Relaxed structures from a DFT study of Sn at the (21-31) twin boundary in hcp Ru

They can include metastable forms and reference structures, such as a clean host or a free molecule. Learned potentials proposed many of the starting structures, and made any amorphous part.

A periodic cell (Ru167Sn), relaxed in r2SCAN with the first 24 atoms held:
168
Lattice="8.6692 6.1701 0 -6.474 6.1701 0 0 0 24.8674" pbc="T T T"
Ru -2.416 6.273 0.571
Ru 2.632 6.273 0.571
Ru 7.68 6.273 0.571
Ru -1.919 2.56 0.914
Ru 3.129 2.56 0.914
Ru 1.702 8.73 0.914
Ru -0.534 4.715 1.592
Ru 4.514 4.715 1.592
Ru 3.087 10.885 1.592
Ru 0.551 2.303 1.689
Ru -0.875 8.473 1.689
Ru 4.173 8.473 1.689
Ru -2.361 2.955 23.524
Ru 2.687 2.955 23.524
Ru -3.431 5.287 23.465
Ru 1.617 5.287 23.465
Ru 6.665 5.287 23.465
Ru 1.261 9.125 23.524
Ru 0.234 3.251 24.295
Ru -1.192 9.421 24.295
Ru 3.856 9.421 24.295
Ru -5.105 6.892 24.648
Ru -0.057 6.892 24.648
Ru 4.99 6.892 24.648
Ru -3.015 4.409 2.401
Ru 2.032 4.41 2.4
Ru 0.605 10.579 2.402
Ru -4.116 6.789 2.509
Ru 0.933 6.791 2.51
Ru 5.979 6.79 2.507
Ru -0.161 0.358 3.254
Ru -1.586 6.528 3.252
Ru 3.462 6.529 3.258
Ru -1.244 2.753 3.471
Ru 3.808 2.753 3.476
Ru 2.377 8.923 3.476
Ru 1.281 2.459 4.152
Ru -4.861 4.861 4.249
Ru -0.147 8.633 4.157
Ru 4.897 8.627 4.152
Ru 0.189 4.863 4.254
Ru 5.233 4.862 4.254
Ru -2.333 4.568 5.001
Ru 2.711 4.574 4.992
Ru 1.284 10.742 4.989
Ru -3.4 6.966 5.127
Ru 1.644 6.968 5.135
Ru 6.69 6.967 5.132
Ru 0.543 0.504 5.852
Ru -0.875 6.678 5.856
Ru 4.165 6.674 5.852
Ru -0.524 2.918 6.008
Ru -1.959 9.103 6.02
Ru 3.09 9.099 6.013
Ru 2.013 2.608 6.721
Ru 0.573 8.775 6.742
Ru 5.622 8.788 6.73
Ru -4.136 5.034 6.877
Ru 0.919 5.027 6.875
Ru 5.966 5.034 6.876
Ru -1.605 4.741 7.56
Ru 3.444 4.752 7.622
Ru 2.014 10.915 7.626
Ru -2.66 7.141 7.756
Ru 2.39 7.139 7.756
Ru 7.433 7.135 7.751
Ru -0.136 6.867 8.446
Ru -5.202 6.846 8.453
Ru 4.901 6.857 8.472
Ru 0.231 3.052 8.566
Ru -1.236 9.263 8.598
Ru 3.804 9.263 8.596
Ru -2.344 2.76 9.268
Ru 2.728 2.807 9.275
Ru 1.311 8.967 9.285
Ru -3.502 5.204 9.497
Ru 1.661 5.17 9.53
Ru 6.649 5.182 9.521
Ru 4.125 4.899 10.27
Ru -2.011 7.343 10.345
Ru 2.681 11.078 10.259
Ru -0.542 1.116 10.354
Sn -0.945 4.909 10.361
Ru 3.083 7.289 10.369
Ru -4.471 7.035 11.027
Ru 5.614 7.051 11.021
Ru 0.957 3.15 11.114
Ru 0.601 7.102 11.083
Ru -0.498 9.414 11.101
Ru 4.551 9.411 11.078
Ru -1.688 2.874 11.909
Ru 3.394 2.914 11.882
Ru 1.974 9.12 11.861
Ru 2.267 5.445 12.21
Ru 7.293 5.468 12.219
Ru -2.874 5.501 12.338
Ru -5.491 6.063 13.028
Ru 4.61 6.067 13.012
Ru -0.426 6.137 13.05
Ru 0.485 3.636 13.363
Ru -0.926 9.786 13.364
Ru 4.125 9.787 13.36
Ru -0.894 1.468 14.049
Ru 2.731 7.631 14.03
Ru 3.067 3.879 14.134
Ru -2.313 7.651 14.068
Ru 1.652 10.049 14.13
Ru -1.968 3.876 14.154
Ru 1.588 1.771 14.842
Ru 5.214 7.935 14.85
Ru 0.168 7.947 14.867
Ru -3.78 5.559 14.96
Ru 1.263 5.564 14.963
Ru 6.315 5.557 14.955
Ru -1.264 5.822 15.725
Ru 3.784 5.82 15.706
Ru 2.357 11.988 15.71
Ru -0.174 3.426 15.928
Ru -1.608 9.598 15.928
Ru 3.442 9.592 15.922
Ru -2.701 3.72 16.607
Ru 2.347 3.721 16.608
Ru 0.923 9.89 16.605
Ru -3.039 7.486 16.708
Ru 2.014 7.485 16.705
Ru 7.059 7.483 16.708
Ru 0.914 1.603 17.439
Ru -0.512 7.775 17.445
Ru 4.536 7.774 17.44
Ru -4.496 5.376 17.592
Ru 0.555 5.378 17.589
Ru 5.602 5.38 17.584
Ru -1.971 5.668 18.305
Ru 3.079 5.668 18.302
Ru 1.652 11.837 18.305
Ru -0.892 3.246 18.469
Ru 4.155 3.247 18.469
Ru 2.73 9.418 18.466
Ru -3.424 3.556 19.18
Ru 1.625 3.557 19.178
Ru 0.198 9.73 19.177
Ru -3.767 7.31 19.329
Ru 1.282 7.311 19.327
Ru 6.329 7.311 19.326
Ru 0.181 1.423 20.076
Ru -1.245 7.593 20.077
Ru 3.804 7.594 20.074
Ru -5.238 5.202 20.203
Ru -0.19 5.201 20.204
Ru 4.858 5.202 20.203
Ru -2.705 5.495 20.92
Ru 2.343 5.495 20.919
Ru 7.39 5.496 20.919
Ru -1.617 3.078 21.039
Ru 3.43 3.079 21.039
Ru 2.004 9.248 21.039
Ru 0.88 3.374 21.723
Ru -0.546 9.544 21.723
Ru 4.502 9.544 21.723
Ru -4.459 7.163 21.974
Ru 0.59 7.164 21.974
Ru 5.637 7.163 21.974
Ru -0.5 1.278 22.703
Ru -1.926 7.447 22.702
Ru 3.121 7.448 22.702
Ru -0.888 5.062 22.802
Ru 4.159 5.062 22.801
Ru 2.733 11.232 22.803

A periodic cell (Ru167Sn), relaxed in r2SCAN with the first 24 atoms held:
168
Lattice="8.6692 6.1701 0 -6.474 6.1701 0 0 0 24.8674" pbc="T T T"
Ru -2.416 6.273 0.571
Ru 2.632 6.273 0.571
Ru 7.68 6.273 0.571
Ru -1.919 2.56 0.914
Ru 3.129 2.56 0.914
Ru 1.702 8.73 0.914
Ru -0.534 4.715 1.592
Ru 4.514 4.715 1.592
Ru 3.087 10.885 1.592
Ru 0.551 2.303 1.689
Ru -0.875 8.473 1.689
Ru 4.173 8.473 1.689
Ru -2.361 2.955 23.524
Ru 2.687 2.955 23.524
Ru -3.431 5.287 23.465
Ru 1.617 5.287 23.465
Ru 6.665 5.287 23.465
Ru 1.261 9.125 23.524
Ru 0.234 3.251 24.295
Ru -1.192 9.421 24.295
Ru 3.856 9.421 24.295
Ru -5.105 6.892 24.648
Ru -0.057 6.892 24.648
Ru 4.99 6.892 24.648
Ru -3.018 4.411 2.4
Ru 2.031 4.411 2.396
Ru 0.604 10.582 2.399
Ru -4.117 6.792 2.505
Ru 0.934 6.79 2.511
Ru 5.979 6.792 2.512
Ru -0.163 0.359 3.254
Ru -1.584 6.527 3.252
Ru 3.464 6.532 3.258
Ru -1.246 2.753 3.472
Ru 3.803 2.754 3.474
Ru 2.377 8.925 3.476
Ru 1.276 2.457 4.161
Ru 0.189 4.863 4.25
Ru -0.151 8.629 4.161
Ru 4.897 8.631 4.158
Ru -4.864 4.865 4.257
Ru 5.234 4.863 4.254
Ru -2.34 4.573 4.992
Ru 2.714 4.571 4.998
Ru 1.281 10.745 4.987
Ru -3.398 6.968 5.131
Ru 1.641 6.975 5.139
Ru 6.693 6.975 5.132
Ru -0.868 6.671 5.846
Ru 0.545 0.512 5.868
Ru 4.171 6.679 5.864
Ru -0.542 2.932 6.021
Ru -1.953 9.093 6.024
Ru 3.092 9.103 6.015
Ru 1.98 2.622 6.672
Ru 0.584 8.789 6.719
Ru 5.618 8.788 6.733
Ru -4.134 5.034 6.882
Ru 0.908 5.036 6.885
Ru 5.972 5.032 6.873
Ru -1.615 4.742 7.624
Ru 3.446 4.805 7.574
Ru 2.016 10.93 7.635
Ru -2.623 7.088 7.726
Ru 7.413 7.146 7.765
Ru 2.376 7.156 7.762
Ru -5.24 6.805 8.472
Ru 4.888 6.839 8.488
Ru -0.158 6.86 8.483
Ru 0.123 3.116 8.596
Ru -1.151 9.27 8.567
Ru 3.811 9.269 8.599
Sn 2.768 2.812 9.233
Ru -2.33 2.809 9.294
Ru 1.33 8.971 9.295
Ru -3.45 5.196 9.548
Ru 6.651 5.182 9.541
Ru 1.578 5.233 9.559
Ru -0.914 4.871 10.263
Ru 4.156 4.964 10.341
Ru 2.687 11.072 10.269
Ru -0.555 1.117 10.366
Ru -1.917 7.241 10.4
Ru 3.074 7.309 10.38
Ru 5.613 7.062 11.022
Ru 0.914 3.204 11.142
Ru -4.498 7.056 11.075
Ru 0.587 7.057 11.06
Ru -0.497 9.385 11.094
Ru 4.55 9.41 11.093
Ru -1.678 2.916 11.881
Ru 3.389 2.935 11.882
Ru 1.951 9.107 11.874
Ru -2.796 5.439 12.228
Ru 2.251 5.462 12.239
Ru 7.285 5.468 12.227
Ru -5.488 6.05 13.024
Ru -0.443 6.08 13.021
Ru 4.617 6.06 13.03
Ru 0.477 3.641 13.373
Ru -0.914 9.778 13.363
Ru 4.123 9.77 13.363
Ru -0.886 1.462 14.04
Ru 2.734 7.63 14.039
Ru -1.986 3.872 14.14
Ru 3.074 3.872 14.13
Ru -2.314 7.633 14.05
Ru 1.65 10.046 14.133
Ru 1.592 1.761 14.843
Ru 0.171 7.935 14.852
Ru 5.216 7.932 14.852
Ru -3.786 5.55 14.96
Ru 1.264 5.556 14.961
Ru 6.317 5.555 14.96
Ru -1.267 5.816 15.709
Ru 3.784 5.812 15.706
Ru 2.358 11.986 15.707
Ru -0.179 3.416 15.922
Ru -1.606 9.588 15.919
Ru 3.442 9.59 15.925
Ru -2.699 3.715 16.609
Ru 2.345 3.714 16.605
Ru 0.921 9.884 16.605
Ru -3.036 7.479 16.704
Ru 2.013 7.479 16.703
Ru 7.06 7.479 16.705
Ru 0.915 1.599 17.438
Ru -0.513 7.771 17.438
Ru 4.536 7.768 17.439
Ru -4.495 5.374 17.585
Ru 0.553 5.373 17.584
Ru 5.601 5.373 17.583
Ru -1.97 5.663 18.301
Ru 3.078 5.663 18.301
Ru 1.651 11.833 18.303
Ru -0.892 3.243 18.469
Ru 4.155 3.243 18.466
Ru 2.73 9.414 18.466
Ru -3.424 3.554 19.177
Ru 1.625 3.554 19.176
Ru 0.198 9.725 19.176
Ru -3.766 7.307 19.325
Ru 1.282 7.307 19.325
Ru 6.329 7.307 19.325
Ru 0.182 1.42 20.074
Ru -1.244 7.591 20.075
Ru 3.803 7.591 20.074
Ru -5.238 5.199 20.203
Ru -0.19 5.199 20.202
Ru 4.858 5.198 20.202
Ru -2.705 5.493 20.919
Ru 2.343 5.493 20.919
Ru 7.39 5.493 20.918
Ru -1.617 3.075 21.038
Ru 3.43 3.076 21.038
Ru 2.004 9.246 21.038
Ru 0.88 3.372 21.721
Ru -0.546 9.542 21.722
Ru 4.502 9.542 21.722
Ru -4.458 7.162 21.972
Ru 0.589 7.162 21.973
Ru 5.637 7.161 21.973
Ru -0.5 1.277 22.702
Ru -1.926 7.447 22.703
Ru 3.121 7.446 22.702
Ru -0.889 5.06 22.801
Ru 4.159 5.06 22.801
Ru 2.733 11.231 22.801

A slab (Ru167Sn, net moment 6.9 μB), relaxed in r2SCAN with the first 24 atoms held:
168
Lattice="8.6692 6.1701 0 -6.474 6.1701 0 0 0 36.56" pbc="T T F"
Ru -3.426 5.297 16.71
Ru 1.621 5.297 16.71
Ru 6.669 5.297 16.71
Ru -2.357 2.965 16.772
Ru 2.691 2.965 16.772
Ru 1.265 9.135 16.772
Ru 0.242 3.263 17.549
Ru -1.184 9.433 17.549
Ru 3.864 9.433 17.549
Ru -5.107 6.9 17.895
Ru -0.059 6.9 17.895
Ru 4.989 6.9 17.895
Ru -2.416 6.271 18.692
Ru 2.632 6.271 18.692
Ru 7.679 6.271 18.692
Ru -1.924 2.556 19.03
Ru 3.123 2.556 19.03
Ru 1.697 8.726 19.03
Ru -0.541 4.71 19.712
Ru 4.506 4.71 19.712
Ru 3.08 10.88 19.712
Ru 0.541 2.297 19.809
Ru -0.885 8.467 19.809
Ru 4.162 8.467 19.809
Sn -0.614 6.032 6.19
Ru -5.6 5.982 6.493
Ru 4.482 6.014 6.498
Ru 0.586 3.542 6.622
Ru 4.178 9.735 6.615
Ru -0.871 9.779 6.621
Ru 3.101 3.979 7.249
Ru -1.982 3.852 7.269
Ru 1.694 10.109 7.261
Ru -0.891 1.51 7.419
Ru -2.37 7.739 7.413
Ru 2.743 7.708 7.434
Ru 1.623 1.752 8.117
Ru 0.232 7.938 8.107
Ru 5.277 7.927 8.113
Ru -3.791 5.566 8.209
Ru 1.288 5.554 8.225
Ru 6.304 5.563 8.203
Ru 2.358 11.989 8.944
Ru -1.279 5.812 8.957
Ru 3.793 5.825 8.959
Ru -0.163 3.419 9.089
Ru -1.602 9.586 9.073
Ru 3.456 9.588 9.087
Ru -2.697 3.732 9.809
Ru 2.344 3.722 9.817
Ru 0.915 9.884 9.808
Ru -3.047 7.489 9.963
Ru 2.012 7.487 9.984
Ru 7.059 7.487 9.983
Ru 0.907 1.62 10.701
Ru -0.51 7.777 10.675
Ru 4.529 7.782 10.707
Ru -4.492 5.388 10.829
Ru 0.556 5.382 10.818
Ru 5.61 5.381 10.829
Ru -1.962 5.675 11.544
Ru 3.082 5.67 11.56
Ru 1.653 11.841 11.561
Ru -0.892 3.264 11.706
Ru 4.165 3.255 11.703
Ru 2.731 9.432 11.706
Ru -3.423 3.57 12.407
Ru 1.631 3.571 12.403
Ru 0.204 9.741 12.406
Ru -3.763 7.317 12.572
Ru 1.279 7.316 12.569
Ru 6.331 7.316 12.575
Ru 0.184 1.43 13.317
Ru -1.243 7.601 13.316
Ru 3.804 7.599 13.316
Ru -5.231 5.208 13.443
Ru -0.186 5.207 13.444
Ru 4.864 5.205 13.446
Ru -2.7 5.504 14.161
Ru 2.347 5.505 14.168
Ru 7.395 5.502 14.166
Ru -1.618 3.086 14.279
Ru 3.432 3.086 14.28
Ru 2.004 9.254 14.283
Ru 0.881 3.382 14.97
Ru -0.545 9.552 14.971
Ru 4.504 9.552 14.97
Ru -4.456 7.173 15.221
Ru 0.592 7.173 15.223
Ru 5.639 7.173 15.223
Ru -1.922 7.456 15.95
Ru -0.496 1.285 15.956
Ru -0.884 5.069 16.045
Ru 4.162 5.07 16.05
Ru 3.125 7.455 15.956
Ru 2.738 11.24 16.05
Ru -3.024 4.407 20.519
Ru 2.024 4.407 20.519
Ru 0.597 10.577 20.519
Ru -4.125 6.786 20.627
Ru 0.923 6.786 20.627
Ru 5.97 6.786 20.627
Ru -0.169 0.356 21.377
Ru -1.596 6.526 21.377
Ru 3.452 6.526 21.378
Ru -1.253 2.749 21.593
Ru 3.795 2.749 21.593
Ru 2.368 8.919 21.593
Ru 1.266 2.454 22.278
Ru -0.16 8.624 22.278
Ru 4.888 8.624 22.278
Ru -4.869 4.862 22.37
Ru 0.179 4.862 22.37
Ru 5.226 4.862 22.37
Ru -2.346 4.566 23.111
Ru 2.702 4.566 23.112
Ru 1.276 10.736 23.111
Ru -3.411 6.968 23.261
Ru 1.637 6.968 23.261
Ru 6.685 6.968 23.261
Ru 0.539 0.504 23.982
Ru -0.888 6.674 23.982
Ru 4.16 6.674 23.982
Ru -0.538 2.925 24.153
Ru -1.965 9.095 24.153
Ru 3.083 9.095 24.152
Ru 1.99 2.623 24.86
Ru 0.563 8.793 24.86
Ru 5.611 8.793 24.86
Ru -4.137 5.031 24.992
Ru 0.91 5.031 24.992
Ru 5.958 5.031 24.992
Ru -1.613 4.742 25.731
Ru 3.435 4.742 25.731
Ru 2.008 10.912 25.731
Ru -2.683 7.146 25.862
Ru 2.365 7.146 25.862
Ru 7.413 7.146 25.862
Ru -5.206 6.845 26.582
Ru -0.158 6.845 26.582
Ru 4.89 6.845 26.582
Ru 0.179 3.086 26.747
Ru -1.247 9.256 26.747
Ru 3.801 9.256 26.747
Ru -2.333 2.772 27.479
Ru 2.715 2.772 27.479
Ru 1.288 8.942 27.479
Ru -3.43 5.179 27.616
Ru 1.618 5.179 27.616
Ru 6.666 5.179 27.616
Ru -0.52 1.114 28.449
Ru -0.904 4.925 28.359
Ru 4.144 4.925 28.359
Ru -1.946 7.284 28.45
Ru 3.101 7.284 28.45
Ru 2.718 11.095 28.359
Ru -4.483 7.058 29.141
Ru 0.565 7.058 29.141
Ru 5.612 7.059 29.141
Ru 0.951 3.299 29.303
Ru -0.476 9.469 29.302
Ru 4.572 9.469 29.302
Ru -1.595 2.935 29.937
Ru 3.453 2.935 29.937
Ru 2.026 9.105 29.937
Ru -2.725 5.342 30.063
Ru 2.322 5.341 30.063
Ru 7.37 5.342 30.063

A slab (Ru168Sn, net moment 7.1 μB), relaxed in r2SCAN with the first 24 atoms held:
169
Lattice="8.6692 6.1701 0 -6.474 6.1701 0 0 0 36.56" pbc="T T F"
Ru -3.426 5.297 16.71
Ru 1.621 5.297 16.71
Ru 6.669 5.297 16.71
Ru -2.357 2.965 16.772
Ru 2.691 2.965 16.772
Ru 1.265 9.135 16.772
Ru 0.242 3.263 17.549
Ru -1.184 9.433 17.549
Ru 3.864 9.433 17.549
Ru -5.107 6.9 17.895
Ru -0.059 6.9 17.895
Ru 4.989 6.9 17.895
Ru -2.416 6.271 18.692
Ru 2.632 6.271 18.692
Ru 7.679 6.271 18.692
Ru -1.924 2.556 19.03
Ru 3.123 2.556 19.03
Ru 1.697 8.726 19.03
Ru -0.541 4.71 19.712
Ru 4.506 4.71 19.712
Ru 3.08 10.88 19.712
Ru 0.541 2.297 19.809
Ru -0.885 8.467 19.809
Ru 4.162 8.467 19.809
Sn 1.933 5.769 5.515
Ru -5.604 5.994 6.493
Ru -0.621 6.002 6.467
Ru 4.522 6.008 6.451
Ru 0.549 3.537 6.585
Ru -0.866 9.74 6.62
Ru 4.21 9.767 6.622
Ru 3.105 3.889 7.247
Ru -1.933 3.929 7.253
Ru 1.698 10.119 7.263
Ru -0.903 1.52 7.424
Ru -2.314 7.682 7.436
Ru 2.725 7.719 7.391
Ru 1.639 1.761 8.105
Ru 0.209 7.937 8.117
Ru 5.25 7.909 8.103
Ru -3.782 5.571 8.205
Ru 1.235 5.564 8.227
Ru 6.331 5.556 8.217
Ru 3.79 5.813 8.918
Ru 2.36 11.987 8.948
Ru -1.268 5.82 8.957
Ru -0.163 3.419 9.076
Ru -1.586 9.578 9.097
Ru 3.468 9.592 9.095
Ru -2.692 3.727 9.816
Ru 2.35 3.731 9.808
Ru 0.927 9.888 9.818
Ru -3.041 7.491 9.984
Ru 2.012 7.482 9.963
Ru 7.051 7.483 9.977
Ru 0.906 1.621 10.696
Ru -0.512 7.783 10.7
Ru 4.527 7.784 10.697
Ru -4.49 5.385 10.828
Ru 0.556 5.382 10.838
Ru 5.602 5.384 10.822
Ru -1.969 5.669 11.563
Ru 3.081 5.671 11.553
Ru 1.653 11.844 11.56
Ru -0.89 3.259 11.709
Ru 4.158 3.26 11.706
Ru 2.734 9.43 11.707
Ru -3.419 3.566 12.403
Ru 1.627 3.566 12.405
Ru 0.205 9.74 12.403
Ru -3.767 7.317 12.573
Ru 1.284 7.317 12.572
Ru 6.327 7.315 12.572
Ru 0.182 1.428 13.316
Ru -1.243 7.6 13.315
Ru 3.805 7.599 13.316
Ru -5.233 5.205 13.445
Ru -0.184 5.207 13.445
Ru 4.862 5.206 13.444
Ru -2.7 5.504 14.167
Ru 2.348 5.504 14.165
Ru 7.394 5.504 14.167
Ru -1.617 3.084 14.28
Ru 3.431 3.085 14.282
Ru 2.005 9.255 14.282
Ru 0.882 3.382 14.971
Ru -0.544 9.553 14.971
Ru 4.503 9.552 14.971
Ru -4.457 7.172 15.224
Ru 0.591 7.173 15.221
Ru 5.639 7.173 15.223
Ru -0.496 1.285 15.955
Ru 4.163 5.069 16.048
Ru -1.923 7.455 15.955
Ru 3.125 7.455 15.955
Ru 2.737 11.24 16.049
Ru -0.885 5.07 16.052
Ru -3.024 4.407 20.518
Ru 2.024 4.407 20.518
Ru 0.597 10.577 20.519
Ru -4.125 6.786 20.627
Ru 0.923 6.786 20.627
Ru 5.97 6.786 20.627
Ru -0.169 0.356 21.377
Ru -1.595 6.525 21.377
Ru 3.452 6.525 21.378
Ru -1.253 2.749 21.593
Ru 3.795 2.749 21.593
Ru 2.368 8.919 21.593
Ru 1.266 2.454 22.278
Ru -0.16 8.624 22.278
Ru 4.888 8.624 22.278
Ru -4.869 4.862 22.37
Ru 0.178 4.862 22.37
Ru 5.226 4.862 22.37
Ru -2.346 4.566 23.112
Ru 2.702 4.566 23.111
Ru 1.276 10.736 23.111
Ru -3.411 6.968 23.261
Ru 1.637 6.968 23.261
Ru 6.685 6.968 23.261
Ru 0.539 0.504 23.982
Ru -0.888 6.674 23.982
Ru 4.16 6.674 23.982
Ru -0.538 2.925 24.153
Ru -1.965 9.095 24.153
Ru 3.083 9.095 24.152
Ru 1.99 2.623 24.86
Ru 0.563 8.793 24.86
Ru 5.611 8.793 24.86
Ru -4.138 5.031 24.992
Ru 0.91 5.031 24.992
Ru 5.958 5.031 24.992
Ru -1.613 4.742 25.731
Ru 3.435 4.742 25.731
Ru 2.008 10.912 25.731
Ru -2.683 7.146 25.862
Ru 2.365 7.146 25.862
Ru 7.413 7.146 25.862
Ru -5.206 6.845 26.582
Ru -0.158 6.845 26.582
Ru 4.89 6.845 26.582
Ru 0.179 3.086 26.747
Ru -1.247 9.256 26.747
Ru 3.801 9.256 26.747
Ru -2.333 2.772 27.479
Ru 2.715 2.772 27.479
Ru 1.288 8.942 27.479
Ru -3.43 5.179 27.615
Ru 1.618 5.179 27.616
Ru 6.666 5.179 27.616
Ru -0.52 1.114 28.45
Ru -0.904 4.925 28.359
Ru 4.144 4.925 28.359
Ru -1.947 7.284 28.45
Ru 3.101 7.284 28.45
Ru 2.718 11.095 28.359
Ru -4.483 7.058 29.141
Ru 0.564 7.058 29.141
Ru 5.612 7.058 29.142
Ru 0.95 3.299 29.302
Ru -0.476 9.469 29.302
Ru 4.572 9.469 29.302
Ru -1.595 2.935 29.937
Ru 3.453 2.935 29.937
Ru 2.026 9.105 29.937
Ru -2.726 5.341 30.063
Ru 2.322 5.341 30.063
Ru 7.37 5.341 30.063

A slab (Ru167Sn, net moment 6.4 μB), relaxed in r2SCAN with the first 24 atoms held:
168
Lattice="8.6692 6.1701 0 -6.474 6.1701 0 0 0 36.56" pbc="T T F"
Ru -3.426 5.297 16.71
Ru 1.621 5.297 16.71
Ru 6.669 5.297 16.71
Ru -2.357 2.965 16.772
Ru 2.691 2.965 16.772
Ru 1.265 9.135 16.772
Ru 0.242 3.263 17.549
Ru -1.184 9.433 17.549
Ru 3.864 9.433 17.549
Ru -5.107 6.9 17.895
Ru -0.059 6.9 17.895
Ru 4.989 6.9 17.895
Ru -2.416 6.271 18.692
Ru 2.632 6.271 18.692
Ru 7.679 6.271 18.692
Ru -1.924 2.556 19.03
Ru 3.123 2.556 19.03
Ru 1.697 8.726 19.03
Ru -0.541 4.71 19.712
Ru 4.506 4.71 19.712
Ru 3.08 10.88 19.712
Ru 0.541 2.297 19.809
Ru -0.885 8.467 19.809
Ru 4.162 8.467 19.809
Ru -5.597 5.981 6.499
Ru 4.471 6.001 6.499
Ru 4.16 9.747 6.615
Ru 0.584 3.539 6.665
Ru -0.856 9.769 6.651
Ru -1.95 3.867 7.284
Ru 3.097 3.974 7.253
Ru 1.684 10.109 7.26
Ru -0.883 1.489 7.428
Ru -2.324 7.723 7.443
Ru 2.723 7.704 7.437
Ru 1.619 1.766 8.101
Ru 0.221 7.902 8.121
Ru 5.29 7.953 8.095
Ru 1.254 5.54 8.204
Ru -3.769 5.569 8.197
Ru 6.298 5.573 8.208
Ru -1.261 5.814 8.93
Ru 3.78 5.828 8.957
Ru 2.364 11.988 8.953
Ru -0.164 3.425 9.106
Ru -1.605 9.583 9.086
Ru 3.449 9.589 9.083
Ru -2.699 3.726 9.815
Ru 2.343 3.732 9.813
Ru 0.91 9.881 9.803
Ru -3.043 7.497 9.957
Ru 2.011 7.489 9.993
Ru 7.059 7.485 9.986
Ru 0.908 1.613 10.705
Ru -0.509 7.781 10.691
Ru 4.529 7.785 10.701
Ru -4.493 5.387 10.832
Ru 0.556 5.389 10.822
Ru 5.607 5.383 10.83
Ru -1.963 5.675 11.529
Ru 3.082 5.673 11.561
Ru 1.652 11.839 11.561
Ru -0.892 3.262 11.712
Ru 4.159 3.26 11.709
Ru 2.73 9.432 11.702
Ru -3.422 3.571 12.405
Ru 1.628 3.569 12.403
Ru 0.201 9.739 12.406
Ru -3.762 7.316 12.569
Ru 1.281 7.316 12.576
Ru 6.331 7.318 12.574
Ru 0.185 1.43 13.318
Ru -1.244 7.601 13.316
Ru 3.807 7.602 13.315
Ru -5.231 5.207 13.442
Ru -0.188 5.205 13.439
Ru 4.862 5.207 13.447
Ru -2.7 5.503 14.162
Ru 2.346 5.504 14.169
Ru 7.395 5.504 14.167
Ru -1.619 3.085 14.281
Ru 3.43 3.085 14.281
Ru 2.004 9.255 14.283
Ru 0.88 3.382 14.971
Ru -0.545 9.551 14.971
Ru 4.503 9.554 14.972
Ru -4.456 7.173 15.224
Ru 0.592 7.173 15.224
Ru 5.639 7.173 15.225
Ru -0.496 1.285 15.956
Ru -0.885 5.07 16.046
Ru 4.163 5.069 16.05
Ru -1.922 7.456 15.951
Ru 3.125 7.455 15.957
Ru 2.738 11.24 16.049
Ru -3.024 4.407 20.517
Ru 2.024 4.406 20.52
Ru 0.598 10.577 20.518
Ru -4.124 6.786 20.628
Ru 0.924 6.785 20.628
Ru 5.97 6.786 20.627
Ru -0.17 0.355 21.377
Ru -1.595 6.526 21.38
Ru 3.452 6.526 21.378
Ru -1.253 2.749 21.594
Ru 3.795 2.75 21.594
Ru 2.369 8.919 21.594
Ru 1.267 2.455 22.278
Ru -0.159 8.625 22.277
Ru 4.887 8.624 22.28
Ru -4.868 4.862 22.372
Ru 0.18 4.862 22.373
Ru 5.225 4.863 22.371
Ru -2.344 4.567 23.111
Ru 2.701 4.567 23.112
Ru 1.275 10.736 23.111
Ru -3.411 6.97 23.261
Ru 1.637 6.968 23.26
Ru 6.684 6.967 23.261
Ru 0.537 0.505 23.981
Ru -0.885 6.675 23.982
Ru 4.158 6.674 23.982
Ru -0.539 2.924 24.15
Ru -1.961 9.098 24.151
Ru 3.085 9.094 24.152
Ru 1.991 2.624 24.861
Ru 0.567 8.793 24.86
Ru 5.612 8.793 24.859
Ru -4.138 5.029 24.988
Ru 0.912 5.032 24.998
Ru 5.958 5.034 24.992
Ru -1.612 4.739 25.722
Ru 3.433 4.741 25.738
Ru 2.01 10.912 25.731
Ru -2.676 7.144 25.865
Ru 2.362 7.144 25.869
Ru 7.412 7.152 25.868
Ru -0.153 6.841 26.598
Ru 4.887 6.843 26.584
Ru -5.206 6.85 26.578
Ru -1.24 9.25 26.745
Ru 3.811 9.259 26.747
Ru 0.183 3.093 26.755
Ru -2.33 2.78 27.485
Ru 2.722 2.769 27.465
Ru 1.302 8.954 27.466
Ru -3.433 5.179 27.603
Ru 1.624 5.174 27.643
Ru 6.668 5.178 27.613
Ru -0.929 4.924 28.332
Ru 4.166 4.916 28.341
Ru -1.955 7.298 28.442
Ru 2.721 11.101 28.353
Ru -0.527 1.123 28.455
Ru 3.084 7.27 28.458
Ru -4.479 7.041 29.126
Ru 5.601 7.048 29.14
Ru 0.56 7.079 29.171
Ru 0.939 3.248 29.311
Ru -0.468 9.477 29.297
Ru 4.57 9.458 29.308
Ru 3.439 2.93 29.942
Ru 2.041 9.126 29.941
Ru -1.619 2.899 29.977
Ru -2.781 5.363 30.093
Ru 2.357 5.37 30.111
Ru 7.374 5.354 30.068
Sn -0.228 5.13 31.047
